AgZnF6 (P-31c) was studied in r2SCAN + spin-orbit coupling, where its orbital moments (spins along [1 0 −0.56], Ag) equals 0.036 μB, its orbital moments (spins along [1 0 −0.56], Zn) equals 0.000 μB, its orbital moments (spins along [120], Ag) equals 0.042 μB and its orbital moments (spins along [120], Zn) equals 0.002 μB.
tetragonal La2Pd5Cu2In (#127) was studied in r2SCAN, where its states at the Fermi level equals 0.33 per eV per atom.
cubic Sr8CoFe7O24 (#221) was studied in r2SCAN+U, where its field gradient Vzz (Sr) equals -0.22 ×10²¹ V/m², its field gradient's asymmetry (Sr) equals 0.18, its quadrupole coupling size (Sr) equals 1.66 MHz, its highest NQR line (Sr) equals 0.276 MHz, its field gradient Vzz (Co) equals -19.3 ×10²¹ V/m² and its field gradient's asymmetry (Co) equals 0.00.
PaCu4Si3 (P4/mmm) was studied in r2SCAN, where its volume equals 15 Å³/atom.
Within r2SCAN, ZnAl2O4 spinel (#227) is found to have a field gradient's asymmetry (O) of 0.00, a quadrupole coupling size (O) of 0.974 MHz and a highest NQR line (O) of 0.292 MHz.
Within r2SCAN, orthorhombic NiRuZnGe (#47) is found to have an interband ε2 (0.5 eV) of 22, an interband ε2 (0.75 eV) of 19, an interband ε2 (1 eV) of 23, an interband ε2 (1.25 eV) of 26, an interband ε2 (1.5 eV) of 29 and an interband ε2 (2 eV) of 20.
Within r2SCAN, PdSi64 (R-3m) is found to have a gap slope with pressure of -15.0 meV/GPa, a theoretical gap slope with log volume of 1.46 eV and a hydrostatic bulk modulus of 97.0 GPa.
tetragonal Pt12ZnSb3 (#123) was studied in r2SCAN, where its resistivity times mean free path along worst axis equals 41.4 ×10⁻¹⁶ Ω m².